DFT results

| Compound | Symmetry | Case | Theory | Remark | Result |
|---|---|---|---|---|---|
| diffusion of subsurface H toward the Al-terminated Al3Ta(110) surface | - | 1.4 × 10¹⁴ H atoms/cm², migration from the most favorable site 2.15–5 Å deep to the most favorable one no deeper than 2.15 Å | r²SCAN+rVV10 on rescaled rev-vdW-DF2 geometries | not checked against measurements | overall barrier (without zero-point energy) 0.37 eV |
| platinum dialuminide | Fm-3m, #225 | P at a vacancy trap on the Pt sublattice, Pt vacancy creation plus P insertion beside 8 Al, chemical potentials set by P2 gas and pure platinum | r2SCAN | not checked against measurements | solution energy (without zero-point energy) 0.26 eV; solution energy (with zero-point energy) 0.28 eV |